Computed values

Formula; Symmetry; Method; Mean hole mass within the layers in HSE06 [mₑ]
Sb4Te3Se3; Cm; DFT-HSE06; 0.12